formula	space group	system	lab value	method	remark	result
bare Ru(0001) slab	-	reaction [C2F3O2]* + HfCp(NMe2)3 → NMe2* + [C2F3O2]Hf(C5H5)(NMe2)2* (HfCp(NMe2)3 = (cyclopentadienyl)tris(dimethylamido)hafnium) at a full inhibitor layer of CF3COOH (bound by CF3COOH → C2O2F3* + ½ H2; 6.3 per nm²), A = 1.57 nm², P = 10 Pa	-	transition-state theory on rev-vdW-DF2//r2SCAN+rVV10	not checked against measurements; a surface atom is drawn up, over an unknown barrier; from a constrained structure, not a true saddle; its electronic state is in doubt; the adsorbed precursor is ionized, so this holds only at about one per cell; with estimated vibrations	log10 of the forward rate constant from the adsorbed state (s⁻¹) at 250 °C -74.3
4H-SiC	P6_3mc	C-site Be (Be_C), k configuration on the C sublattice, M(q = +3) = 1 μ_B, M(q = +2) = 0 μ_B	-	HISS	it has rearranged away from the named sites; a lower electronic state was found; such barriers missed their lab check, and real ones can be far lower	Marcus barrier for conduction-band electron capture by the +3 charge state 0.98 eV; classical thermal barrier for hole capture from the 1D configuration-coordinate model, starting charge state +2 0.06 eV; Marcus barrier for hole capture in charge state +2 0.03 eV
gas-phase reaction AsH2(OtBu) → AsH2(OH) + Me2C=CH2	-	-	-	transition-state theory on PBE0-D3(BJ)	not checked against measurements	log10 of the high-pressure-limit unimolecular rate constant k∞ in s⁻¹ at 200 °C -10.5; log10 of the high-pressure-limit unimolecular rate constant k∞ in s⁻¹ at 300 °C -6.2; log10 of the high-pressure-limit unimolecular rate constant k∞ in s⁻¹ at 400 °C -3.1
gaseous Ni(C2H4)	-	name: (ethylene)nickel	-	PBE0-D3(BJ)//ωB97X-D3(BJ)	not checked against measurements	vertical ionisation energy (VIE) 6.64 eV; adiabatic IP 6.49 eV; vertical electron affinity 0.28 eV
Mo(N(CH3)2)4 adsorbed on Mo(110) precovered with 9.1 O per nm²	-	slab area 1.75 × 10⁻¹⁴ cm² per cell	-	r2SCAN+rVV10//rev-vdW-DF2	the same calculation in rev-vdW-DF2 missed its lab check on clean surfaces	chemisorption or physisorption energy (negative if bound) -3.83 eV
N in place of O at the head-to-tail 90° domain wall on (011) in polar orthorhombic (Pca21) Hf0.5Zr0.5O2	-	a twin that exchanges b and c, by the operation (a,c,b), cations ordered in planes that alternate along a, charge -1, defect at (0.25, 0.75, 0.75) of the non-polar parent's cell, 3-fold O site, one defect per 75 Å² of wall, wall moving with oxygen staying in its cation tetrahedron	-	PBEsol on r2SCAN+rVV10 geometries	not checked against measurements	energy barrier for moving the defect-free domain wall over the same wall area 0.068 eV
clean monoclinic HfO2(-111)	-	ordered monolayer of the phosphonic acid C6H7O3P (R-PO(OH)2 → RPO3H* + H*, R = phenyl, H* on a surface anion), areal density 4.58 nm⁻², 2-molecule supercell	-	BEEF-vdW on rev-vdW-DF2 geometries	this kind of calculation missed its lab check; such changes were mostly too negative; a proton has passed between the heads, so the equation gives their average form	Φ_coated − Φ_uncoated (step in E_vac at zero band bending) -1.48 eV
beta-MoCl3	-	-	MoCl3 (phase not stated): formation enthalpy -92.5 kcal/mol (298 K)	RPBE//rev-vdW-DF2	not checked against measurements; open d shells are described poorly without a U	ΔE_f -0.81 eV atom⁻¹
amorphous In-Ga-Zn oxide (In:Ga:Zn = 5:1:6)	-	H atom (neighbours Zn at 1.63 Å (which has 3 O), Zn at 1.76 Å (4 O); nearest O at 2.37 and 2.42 Å) at interstitial H (charge 0; as H on metal; nearest metals Zn at 1.6 Å, Zn at 1.8 Å, Zn at 2.4 Å, Zn at 3.2 Å and Zn at 3.3 Å)	-	DFT (r2SCAN)	a learned potential made the glass; the structure isn't a minimum in HSE06; this form is never the stable one in HSE06	¹H isotropic hyperfine coupling constant 308 MHz; A_min(¹H) (hyperfine principal value of smallest magnitude) 306 MHz; second-strongest principal hyperfine coupling to the hydrogen-1 nucleus 308 MHz; ¹H A-tensor principal value (largest by absolute value) 311 MHz
hydroxylated α-Al2O3(0001) surface with 15.3 bridging OH groups per nm²	-	band of the antisymmetric Si-C stretch of CH3 bonded to Si (mixed with the rock of CH3 bonded to Si; 2 modes per cell) at the reacting site after the step O-H* + SiMe3(NMe2) → O-SiMe3* + HNMe2, computational cell 1.4 nm² in area	-	DFT-PBEsol	not checked against measurements; the product may have lower forms; rough, from few k-points	IR intensity per cell summed over both in-plane directions 5.6 km/mol
intermetallic NiAl	Pm-3m	glide on (112) with slip vector 1/2[11-1]	-	LDA on r2SCAN geometries	not checked against measurements	γ_us (normal relaxation only) 959 mJ/m²; generalized stacking fault energy (GSFE) at the end of the slip path, relaxed only normal to the fault plane 1018 mJ/m²
(111)-oriented silicon in which every top surface atom carries one H atom	-	etch step (*Si)GeH2Cl + HCl(g) → *SiH + GeH2Cl2(g) (HCl breaking the last Ge-Si back bond), simulation box with 1.15 nm² in-plane area	-	HSE06-D3(BJ)//r2SCAN+rVV10 with a CCSD(T) cluster correction	not checked against measurements	reactant adsorption energy (negative if bound) -0.24 eV; energy of the separated products relative to the separated reactants -0.04 eV; energy change on forming the adsorbed products from the separated reactants -0.33 eV; desorption energy of the gas-phase product 0.30 eV
In-doped tetragonal (P42/nmc) HfO2 with In on 6.25% of cation sites and compensating vacancies on 1.56% of O sites	-	ε_xx = ε_yy = -2% referred to the polar phase's (111) plane, this phase's own lowest-energy orientation, one SQS realization, Hf30In2O63	-	r2SCAN+rVV10	not checked against measurements; the tetragonal cell is distorted, and is tetragonal only on average	ε_∞ (mean) 4.60
transformation of H2O2 plus Ge(OH)4 into H2O plus Ge(OH)3(OOH) under aqueous conditions	-	non-ionized species at 1 mol·L⁻¹ in pure water, solvent not modeled explicitly	-	DLPNO-CCSD(T)/CBS//B3LYP-D4 plus ωB97M-V/SMD solvation	checked against only a few measurements	free-energy change ΔG from reactants to products at 25 °C 19.6 kJ mol⁻¹
an isolated pair of neutral Fe and Tc atoms	-	lowest electronic state found, head-on collision, by centre-of-mass energy	-	scalar-relativistic PBE0	not checked against measurements	r_min(E = 1 eV) 1.747 Å; r_min(E = 3 eV) 1.569 Å; r_min(E = 10 eV) 1.390 Å; r_min(E = 30 eV) 1.215 Å; r_min(E = 100 eV) 0.997 Å; r_min(E = 300 eV) 0.796 Å
the aqueous conversion of [Zr(C2H5O2)(OH)3(H2O)] (distorted octahedral, singlet, ligand bound by 1 alcohol O and 1 alcohol OH, protonated at coordinated alcohol O) to [Zr(C2H5O2)(OH)3(H2O)2] (octahedral, singlet, ligand bound by 1 alcohol O, protonated at alcohol O)	-	balanced by liquid water; ligand, in any protonation state: ethylene glycol	-	LC-ωPBE-D3(BJ)/SMD//B3LYP-D4 with no outer waters	not checked against measurements	change in standard Gibbs free energy at 25 °C 17.8 kJ mol⁻¹